Relaxed structures from a DFT study of Co on Y's site in Y2O3 (Ia-3)

They can include metastable forms and reference structures, such as a clean host or a free molecule. Learned potentials proposed many of the starting structures, and made any amorphous part.

A periodic cell (CoO96Y63, charge -1, net moment 3 μB), relaxed in HSE06:
160
Lattice="0 -10.6089 -10.6089 -10.6089 10.6089 0 10.6089 0 -10.6089" pbc="T T T"
O 6.799 -6.688 -20.174
O 9.578 -9.122 -19.833
O 1.388 -1.051 -19.745
Y 7.614 -5.313 -18.561
Y -2.253 0.008 -18.513
Y 5.305 -2.655 -18.221
Y 0.008 2.598 -18.168
O 9.229 -6.349 -17.394
O 3.929 -4.264 -17.412
O 1.377 1.017 -17.389
O 6.352 -6.801 -17.292
O 1.051 -3.831 -17.301
O -1.017 -1.475 -17.291
O 6.799 -3.926 -16.958
O 3.831 -1.388 -16.964
O -1.475 1.377 -16.931
Y 7.979 -7.632 -15.911
Y 0.004 -5.299 -15.915
Y 5.305 -5.305 -15.914
Y 2.631 -2.977 -15.917
Y -2.598 -2.254 -15.922
Y -5.299 0 -15.91
Co 0 0 -15.914
Y 2.599 2.253 -15.906
Y -0.004 5.299 -15.914
O 3.811 -6.684 -14.87
O -1.487 -3.919 -14.883
O 9.119 -3.918 -14.868
O 1.475 -1.377 -14.897
O -3.83 1.387 -14.864
O 4.257 -3.809 -14.536
O -4.26 -1.48 -14.533
O 6.352 -1.49 -14.533
O 1.017 1.475 -14.537
O -1.05 3.83 -14.527
O 3.918 -9.563 -14.424
O 6.68 -6.345 -14.416
O 1.381 -4.26 -14.434
O -1.377 -1.017 -14.439
O 3.92 1.031 -14.427
Y -0.007 -2.599 -13.66
Y 5.304 -7.954 -13.607
Y -2.293 -5.293 -13.266
Y 2.995 -5.297 -13.267
Y -2.977 0.003 -13.284
Y 2.254 -0.008 -13.315
Y 7.605 0.002 -13.261
Y -2.307 5.304 -13.259
Y -0.002 -7.956 -12.91
Y -5.296 -2.648 -12.919
Y 5.297 -2.647 -12.913
Y -0.003 2.63 -12.937
O 1.379 -6.35 -12.1
O -3.921 -4.26 -12.104
O 6.682 -4.255 -12.094
O -6.683 -1.044 -12.103
O 3.916 -1.043 -12.105
O -1.387 1.05 -12.083
O 1.379 4.257 -12.105
O 4.255 -6.789 -11.987
O -1.042 -3.81 -11.998
O 1.032 -1.487 -11.995
O -4.264 1.497 -11.985
O 6.349 1.49 -11.991
O 4.26 3.81 -11.993
O -1.043 6.798 -11.989
O 1.49 -9.228 -11.657
O -1.49 -6.686 -11.654
O 3.811 -3.921 -11.654
O -3.808 -1.379 -11.657
O 6.795 -1.379 -11.654
O 1.48 1.38 -11.654
O -1.497 3.929 -11.65
Y 2.647 -7.608 -10.602
Y 0 -5.305 -10.61
Y 5.302 -5.302 -10.607
Y -2.646 -3.001 -10.617
Y -7.954 -2.307 -10.61
Y 2.648 -2.294 -10.621
Y -5.304 0 -10.61
Y 0 0.004 -10.615
Y 5.305 0 -10.61
Y -2.655 2.307 -10.609
Y 7.962 2.294 -10.598
Y 2.648 2.995 -10.617
Y 0 5.304 -10.61
Y -2.647 7.614 -10.602
Y 0.001 10.605 -10.604
O 1.491 -3.923 -9.565
O -1.489 -1.381 -9.562
O -6.8 1.378 -9.562
O 3.815 1.379 -9.565
O -3.82 3.927 -9.56
O 1.498 6.68 -9.569
O -1.48 9.228 -9.565
O 1.043 -6.8 -9.221
O -4.255 -3.821 -9.232
O -6.345 -1.498 -9.234
O 4.261 -1.49 -9.228
O -1.046 1.49 -9.223
O 1.044 3.81 -9.231
O -4.26 6.798 -9.226
O -1.378 -4.26 -9.12
O 1.381 -1.042 -9.121
O -3.925 1.043 -9.116
O 6.694 1.043 -9.114
O -6.687 4.26 -9.116
O 3.927 4.255 -9.126
O -1.378 6.352 -9.114
Y 0.003 -2.653 -8.309
Y -5.312 2.647 -8.3
Y 5.313 2.646 -8.306
Y 0.003 7.978 -8.282
Y 2.294 -5.317 -7.953
Y -2.302 0 -7.958
Y 3.005 -0.003 -7.958
Y -3 5.312 -7.952
Y 2.307 5.304 -7.96
Y -7.631 -0.003 -7.935
Y 0 2.653 -7.608
Y -5.292 7.961 -7.599
O -3.917 -1.047 -6.795
O 1.381 1.04 -6.795
O -1.381 4.256 -6.795
O -6.685 6.349 -6.795
O -3.919 9.577 -6.792
O 1.042 -3.816 -6.686
O -1.04 -1.49 -6.685
O -6.348 1.48 -6.686
O 4.257 1.49 -6.686
O -4.259 3.814 -6.684
O 1.491 3.917 -6.351
O 3.816 -1.381 -6.347
O -1.49 1.38 -6.346
O -9.121 3.919 -6.336
O -3.809 6.693 -6.348
Y -2.652 -2.303 -5.305
Y -5.31 -0.001 -5.309
Y 0 0 -5.305
Y 2.653 2.302 -5.305
Y -2.653 3.004 -5.303
Y -5.304 5.304 -5.305
Y -7.955 7.604 -5.308
O 1.49 -1.38 -4.264
O -3.815 1.381 -4.263
O -6.799 3.915 -4.262
O 1.041 1.49 -3.925
O -1.042 3.815 -3.924
O -6.349 6.794 -3.926
O -1.38 -1.041 -3.815
O -3.923 4.26 -3.815
O -9.227 6.352 -3.815
Y 0.001 -2.653 -3.003
Y -5.316 2.648 -3.011
Y 2.303 0 -2.652
Y -7.608 5.297 -2.659
O -1.381 1.042 -1.49
O -9.562 9.118 -1.387
O -6.788 6.682 -1.05
Y -5.301 5.301 -0.004

A periodic cell (CoO96Y63, charge -1, net moment 3 μB), relaxed in HSE06:
160
Lattice="0 -10.6089 -10.6089 -10.6089 10.6089 0 10.6089 0 -10.6089" pbc="T T T"
O 6.793 -6.686 -20.176
O 9.562 -9.116 -19.841
O 1.379 -1.044 -19.725
Y 7.606 -5.307 -18.553
Y -2.307 0.003 -18.556
Y 5.3 -2.664 -18.211
Y -0.006 2.655 -18.215
O 9.229 -6.345 -17.403
O 3.921 -4.263 -17.401
O 1.384 1.043 -17.401
O 6.349 -6.799 -17.299
O 1.042 -3.815 -17.292
O -1.046 -1.489 -17.292
O 6.796 -3.926 -16.956
O 3.815 -1.382 -16.953
O -1.48 1.384 -16.966
Y 5.303 -10.552 -15.868
Y 7.912 -7.624 -15.874
Y 5.302 -5.361 -15.868
Y 0.006 -5.308 -15.911
Y 10.598 -5.31 -15.914
Y 2.66 -3.015 -15.905
Y -2.664 -2.29 -15.905
Y -0.01 0.003 -15.911
Y 2.65 2.3 -15.917
O 3.761 -6.639 -14.915
O -1.495 -3.924 -14.87
O 9.112 -3.929 -14.868
O 1.491 -1.381 -14.869
O -3.763 1.334 -14.916
O 4.27 -3.81 -14.526
O -4.274 -1.495 -14.526
O 6.349 -1.486 -14.532
O 1.046 1.491 -14.531
O -1.043 3.811 -14.529
O 3.939 -9.533 -14.393
O 6.666 -6.382 -14.392
O 1.38 -4.262 -14.422
O -1.384 -1.043 -14.422
O 3.923 1.043 -14.424
Y -0.002 -2.652 -13.614
Co 5.303 -7.955 -13.524
Y -2.303 -5.302 -13.262
Y 3.032 -5.347 -13.277
Y -3.036 0.043 -13.278
Y 2.299 -0.003 -13.262
Y 7.606 -0.001 -13.263
Y -2.332 5.28 -13.268
Y 0.001 -7.959 -12.912
Y 5.301 -2.656 -12.91
Y -5.305 -2.648 -12.91
Y -0.005 2.654 -12.912
O 1.382 -6.353 -12.105
O -3.925 -4.261 -12.099
O 6.691 -4.246 -12.1
O -6.694 -1.059 -12.1
O 3.921 -1.044 -12.099
O -1.386 1.049 -12.105
O 1.381 4.261 -12.099
O 4.287 -6.827 -12.033
O -1.047 -3.814 -11.99
O 1.044 -1.49 -11.99
O -4.291 1.524 -12.033
O 6.345 1.491 -11.992
O 4.26 3.813 -11.992
O -1.045 6.794 -11.987
O 1.485 -9.23 -11.652
O -1.491 -6.685 -11.653
O 6.795 -1.375 -11.651
O 1.487 1.381 -11.653
O -1.489 3.926 -11.652
O 3.824 -3.931 -11.648
O -3.828 -1.373 -11.648
Y 5.315 -5.336 -10.65
Y -5.319 0.031 -10.65
Y 2.677 -7.611 -10.645
Y 0.004 -5.308 -10.611
Y -2.659 -2.996 -10.61
Y -7.957 -2.303 -10.608
Y 2.655 -2.309 -10.61
Y -0.008 0.004 -10.611
Y 5.301 0.001 -10.607
Y -2.68 2.307 -10.645
Y 7.956 2.303 -10.608
Y 2.65 3.002 -10.608
Y -0.005 5.306 -10.611
Y 5.304 5.304 -10.607
Y -2.656 7.607 -10.608
O 1.489 -3.924 -9.566
O -1.492 -1.38 -9.566
O -6.802 1.383 -9.563
O 3.812 1.382 -9.567
O -3.811 3.922 -9.562
O 1.488 6.684 -9.561
O -1.491 9.229 -9.561
O 1.05 -6.795 -9.236
O -4.263 -3.817 -9.229
O -6.35 -1.486 -9.231
O 4.26 -1.487 -9.229
O -1.054 1.491 -9.236
O 1.043 3.812 -9.232
O -4.262 6.79 -9.231
O -1.383 -4.259 -9.122
O 1.379 -1.045 -9.122
O -3.932 1.045 -9.139
O 6.683 1.045 -9.122
O -6.681 4.26 -9.138
O 3.922 4.26 -9.122
O -1.382 6.349 -9.117
Y -0.002 -2.652 -8.307
Y -5.306 2.652 -8.314
Y 5.303 2.652 -8.304
Y -0.002 7.957 -8.302
Y 2.306 -5.31 -7.966
Y -7.604 -0.003 -7.96
Y -2.31 0.005 -7.966
Y -3.009 5.308 -7.96
Y 2.999 0.003 -7.944
Y 2.304 5.301 -7.947
Y 0.002 2.65 -7.606
Y -5.304 7.968 -7.602
O -3.926 -1.042 -6.795
O 1.377 1.04 -6.794
O -1.387 4.261 -6.792
O -6.687 6.346 -6.795
O -3.925 9.568 -6.792
O 1.043 -3.816 -6.688
O -1.047 -1.488 -6.688
O -6.345 1.49 -6.687
O 4.256 1.495 -6.69
O -4.267 3.815 -6.687
O -1.496 1.381 -6.35
O -9.117 3.923 -6.35
O 1.477 3.921 -6.356
O 3.809 -1.378 -6.347
O -3.819 6.687 -6.345
Y -2.655 -2.308 -5.307
Y -5.305 -0.003 -5.306
Y 0.007 0.005 -5.305
Y 2.693 2.319 -5.265
Y -2.653 3.005 -5.308
Y -5.308 5.308 -5.306
Y -7.958 7.612 -5.307
O 1.493 -1.376 -4.259
O -3.816 1.383 -4.261
O -6.796 3.922 -4.261
O 1.039 1.493 -3.92
O -1.05 3.813 -3.922
O -6.352 6.79 -3.923
O -1.382 -1.045 -3.814
O -3.927 4.262 -3.815
O -9.231 6.35 -3.814
Y -0.002 -2.652 -2.997
Y -5.307 2.652 -3.004
Y 2.328 0.024 -2.66
Y -7.61 5.306 -2.654
O -1.385 1.044 -1.49
O -9.567 9.119 -1.378
O -6.798 6.679 -1.042
Y 0.001 -0.002 -0.002
